## TiSi2 (titanium disilicide) (Fddd), S_i, lowest-energy site, S referenced to H2S with H2 as by-product
r2SCAN+rVV10 on rescaled r2SCAN geometries results
remark: not checked against measurements; the lowest interstitial has a host atom off its site, which may take a high barrier to reach
energy of solution ΔE_sol (ZPE not included): 2.30 eV
solution energy including r2SCAN zero-point energy: 2.20 eV

## NiAl (nickel monoaluminide) (Pm-3m), I_i, ground-state site, I source gas: I2
RPBE on rescaled r2SCAN geometries results
remark: not checked against measurements; the lowest interstitial has a host atom off its site, which may take a high barrier to reach; the small cell strains the interstitial, raising its energy
energy of solution ΔE_sol (ZPE not included): 9.12 eV
solution energy including r2SCAN zero-point energy: 9.14 eV

## Ru (ruthenium metal) (P63/mmc), S–vacancy complex, S coordinated by 9 Ru, vacancy formation energy included, S from H2S releasing H2
RPBE on rescaled r2SCAN geometries results
remark: not checked against measurements
energy of solution ΔE_sol (ZPE not included): 2.20 eV
solution energy including r2SCAN zero-point energy: 2.10 eV

## Sc_i in amorphous Si2N2O, charge state q = +2, electron chemical potential at midgap, average over the cells' most stable sites
PBEsol on r2SCAN geometries results
remark: not checked against measurements; a learned potential made the glass; charge or spin leaves the guest in some cells; the guest binds to a flaw of the glass in some cells; the glass settled further in some cells
dissolution energy relative to bulk Sc: -0.02 eV
solution energy relative to a free Sc atom: -4.55 eV

## RhAl (rhodium aluminide) (Pm-3m), Ag_Al, chemical-potential range limited by precipitation of the pure elements or by vacancies forming spontaneously, without other compounds as competing phases
RPBE on r2SCAN geometries results
remark: not checked against measurements
Ag impurity formation energy in the Rh-rich limit, referenced to bulk Ag: 0.32 eV
Ag impurity formation energy in the Al-rich limit, referenced to bulk Ag: 1.91 eV

## IrSi (iridium monosilicide) (Pnma), Zn_Ir
optB86b-vdW on r2SCAN geometries results
remark: not checked against measurements
Zn impurity formation energy, referenced to bulk Zn and bulk Ir: 0.84 eV

## non-crystalline GeO2, one Ar atom, most stable location in one simulation box, center-to-nearest-atom distance in undisturbed glass: 2.87 Å, shortest contact: Ar···O 2.99 Å
rev-vdW-DF2 on r2SCAN+rVV10 geometries results
remark: not checked against measurements; a learned potential made the glass
ΔE_sol (free gas → dissolved state, negative if exothermic): -0.16 eV

## TiC (titanium monocarbide) (Fm-3m), I_i, most stable configuration, I on the site of a displaced C atom, 6 Ti and 13 C neighboring I, host C left off lattice positions, relative to I2 gas
r2SCAN+rVV10 on rescaled r2SCAN geometries results
remark: not checked against measurements; the small cell strains the interstitial, raising its energy
energy of solution ΔE_sol (ZPE not included): 9.63 eV
solution energy including r2SCAN zero-point energy: 9.67 eV